Simulation summary

otherwise H-saturated Si(001)(2×1), reaction SiH2Cl2(g) → SiH2Cl* + Cl* (dissociative adsorption; SiH2Cl goes to the Si atom and Cl to the Ge atom) at neighbouring atoms of two dimers in one row (bare Si and bare Ge), 2.36 nm² cell / transition-state theory on HSE06-D3(BJ)//r²SCAN+rVV10 (remark: r2SCAN+rVV10 missed its lab check on barriers) / log10 of the rate of crossing the barrier in s⁻¹ (from the gas at 1 Torr, per free site, 400 °C): 3.8 / log10 of the rate of crossing the barrier in s⁻¹ (from the gas at 1 Torr, per free site, 600 °C): 3.3 / log10 of the rate of crossing the barrier in s⁻¹ (from the gas at 1 Torr, per free site, 800 °C): 3.0 / log10 of the rate of crossing the barrier in s⁻¹ (from the gas at 1 Torr, per free site, 1000 °C): 2.9 / log10 of the rate constant of crossing the barrier in s⁻¹ (from the adsorbed state, 400 °C): 10.8 / log10 of the rate constant of crossing the barrier in s⁻¹ (from the adsorbed state, 600 °C): 11.0
H-covered Si(110), reaction SiCl4(g) + H* → SiCl3* + HCl(g) (exchange with a surface group; the two bonds swap partners) at a surface Si atom, 1.25 nm² cell / transition-state theory on rev-vdW-DF2//r²SCAN+rVV10 (remark: not checked against measurements; another reaction may be faster) / log10 of the rate of crossing the barrier in s⁻¹ (from the gas at 1 Torr, per free site, 400 °C): -15.0 / log10 of the rate of crossing the barrier in s⁻¹ (from the gas at 1 Torr, per free site, 600 °C): -10.9 / log10 of the rate of crossing the barrier in s⁻¹ (from the gas at 1 Torr, per free site, 800 °C): -8.3 / log10 of the rate of crossing the barrier in s⁻¹ (from the gas at 1 Torr, per free site, 1000 °C): -6.5 / log10 of the rate constant of crossing the barrier in s⁻¹ (from the adsorbed state, 400 °C): -6.1 / log10 of the rate constant of crossing the barrier in s⁻¹ (from the adsorbed state, 600 °C): -1.8
hydroxylated (101) surface of α-cristobalite SiO2, 4.9 OH nm⁻², all single silanols, reaction O-ZrCl3* + NH3 → O-ZrCl2(NH2)* + HCl (co-reactant's ligand exchange; following O-H* + ZrCl4 → O-ZrCl3* + HCl; the grafted Zr is bonded to one O and one OH of the surface), 1.63 nm² cell / transition-state theory on ωB97M-V//r²SCAN+rVV10 (remark: r2SCAN+rVV10 missed its lab check on barriers; the products lie above the transition state) / log10 of the rate of crossing the barrier in s⁻¹ (from the gas at 1 Torr, per free site, 300 °C): -3.2 / log10 of the rate of crossing the barrier in s⁻¹ (from the gas at 1 Torr, per free site, 400 °C): -2.3 / log10 of the rate constant of crossing the barrier in s⁻¹ (from the adsorbed state, 100 °C): -10.5 / log10 of the rate constant of crossing the barrier in s⁻¹ (from the adsorbed state, 200 °C): -5.4 / log10 of the rate constant of crossing the barrier in s⁻¹ (from the adsorbed state, 300 °C): -2.1 / log10 of the rate constant of crossing the barrier in s⁻¹ (from the adsorbed state, 400 °C): 0.2
H-covered 4H-SiC(11-20), reaction SiCl2(g) + H* → SiHCl2* (insertion in a surface bond) at a surface Si atom, 1.07 nm² cell / transition-state theory on ωB97M-V//r²SCAN+rVV10 (remark: not checked against measurements) / log10 of the rate of crossing the barrier in s⁻¹ (from the gas at 1 Torr, per free site, 1100 °C): -0.5 / log10 of the rate of crossing the barrier in s⁻¹ (from the gas at 1 Torr, per free site, 1350 °C): -0.1 / log10 of the rate of crossing the barrier in s⁻¹ (from the gas at 1 Torr, per free site, 1600 °C): 0.2 / log10 of the rate constant of crossing the barrier in s⁻¹ (from the adsorbed state, 1100 °C): 8.5 / log10 of the rate constant of crossing the barrier in s⁻¹ (from the adsorbed state, 1350 °C): 9.1 / log10 of the rate constant of crossing the barrier in s⁻¹ (from the adsorbed state, 1600 °C): 9.5
amorphous InGaZnO4 surface with 6.9 OH groups per square nanometer, reaction O-H* + SiCl4 → O-SiCl3* + HCl (first ligand exchange), 1.16 nm² cell / transition-state theory on RPBE//r²SCAN+rVV10 (remark: r2SCAN+rVV10 missed its lab check on barriers; a higher saddle may lie on the way; one patch of a glass that a learned potential made) / log10 of the rate of crossing the barrier in s⁻¹ (from the gas at 1 Torr, per free site, 400 °C): -3.4
adsorbate-free GaP(110), reaction PH3(g) → PH2* + H* (dissociative adsorption; PH2 goes to the Ga atom and H to the P atom) at two bonded surface atoms (bare Ga and bare P), 1.25 nm² cell / transition-state theory on RPBE//r²SCAN+rVV10 (remark: r2SCAN+rVV10 missed its lab check on barriers) / log10 of the rate of crossing the barrier in s⁻¹ (from the gas at 1 Torr, per free site, 400 °C): -4.8 / log10 of the rate of crossing the barrier in s⁻¹ (from the gas at 1 Torr, per free site, 550 °C): -3.4 / log10 of the rate of crossing the barrier in s⁻¹ (from the gas at 1 Torr, per free site, 700 °C): -2.4
GaN(0001)-(2×2)-Ga_ad, clean surface, reaction CH4(g) → CH3* + H* (dissociative adsorption; CH3 goes to the Ga rest atom and H to the Ga adatom) at an adatom and the nearest rest atom (bare Ga and bare Ga), 1.05 nm² cell / transition-state theory on RPBE//r²SCAN+rVV10 (remark: r2SCAN+rVV10 missed its lab check on barriers) / log10 of the rate of crossing the barrier in s⁻¹ (from the gas at 1 Torr, per free site, 700 °C): -4.9 / log10 of the rate of crossing the barrier in s⁻¹ (from the gas at 1 Torr, per free site, 900 °C): -3.4 / log10 of the rate of crossing the barrier in s⁻¹ (from the gas at 1 Torr, per free site, 1100 °C): -2.3
fluorinated β-Ga2O3(010), with 2.9 terminal F and 8.7 bridging F per nm², etch step HBr(g) → Br (on 1 Ga) + H (on 1 O) (HBr splitting its H-Br bond, starting over Ga and O), 1.37 nm² cell / transition-state theory on rev-vdW-DF2//r²SCAN+rVV10 (remark: not checked against measurements; the surface is metastable, as it has a lower form) / log10 of the rate of crossing the barrier in s⁻¹ (from the gas at 1 Torr, per free site, 250 °C): 4.0 / log10 of the rate of crossing the barrier in s⁻¹ (from the gas at 1 Torr, per free site, 600 °C): 3.4 / log10 of the rate constant of crossing the barrier in s⁻¹ (from the adsorbed state, 25 °C): 5.4 / log10 of the rate constant of crossing the barrier in s⁻¹ (from the adsorbed state, 250 °C): 8.5 / log10 of the rate constant of crossing the barrier in s⁻¹ (from the adsorbed state, 600 °C): 10.1